MgGaNO in Pca21, (100) surface, 5.6 Å film by DFT (LDA) (remark: doubtful: it includes the strain energy of another functional's geometry) → specific surface energy 1.63 J m⁻²
PtPd5GeSi2 in Amm2, no. 38 by DFT-r2SCAN → average volume per atom 14.6 Å3/atom
Ag2CdSnS4 in Pm, As substituting for S (site 2 of 4), 1 in 16 by DFT-r2SCAN → a 6.778 Å, b-axis lattice constant 4.017 Å, lattice parameter c 7.304 Å, mean dopant–neighbour distance over the 4 closest atoms 2.594 Å, relative change in volume per atom 0.152 %
2H-NbSe2, point defect Mo_Nb, 1 of 8 replaced by vdW-DF3-opt2 → DOS near EF (about ±0.4 eV) 0.695 states/eV per atom
V7Rh in I4/mmm, no. 139, point defect Cr_V (next to 1 Rh and 13 V), 1 of 28 replaced by DFT-PBEsol → substitutional energy -0.02 eV
V5Si(010) surface in Cmmm, no. 65, d_slab = 18.3 Å by DFT-HSE06 → theoretical electronic band gap 0.00 eV
Cr3Se4 in P-1, no. 2 by vdW-DF → DOS near EF (about ±0.4 eV) 0.353 states/eV per atom, highest spin magnetic moment among all atomic sites 3.522 μ_B [experiment: Cr3Se4 (C2/m): ordered moment 3 μB (for Cr, 4.2 K, Cr II site)]
MnFe8Pt3 in Cmmm by DFT-HSE06 (remark: not the ground state) → DOS near EF (about ±0.4 eV) 0.369 states/eV per atom, spin polarization near the Fermi level -58.49 %, highest spin magnetic moment among all atomic sites 3.966 μ_B
MnAg3S4(100) surface in I-42m, no. 121, d_slab = 8.4 Å by DFT-r2SCAN → net magnetic moment μ 0.25 μB per atom
V2NAs in P6_3/mmc, no. 194, point defect Sn_V, 1 of 16 replaced by r2SCAN+D3(BJ) → substitutional energy 5.78 eV
Fr2AgAuCl6(100) surface in I4/mmm, no. 139, d_slab = 10.9 Å by r2SCAN+rVV10 → ionization potential (IP) 6.47 eV
Rh4Pt5, (110) slab, slab thickness ca. 12 Å, Miller indices {100} in the underlying cubic lattice, Ni substitution at the outermost Pt positions by DFT-r2SCAN → theoretical electronic band gap 0.00 eV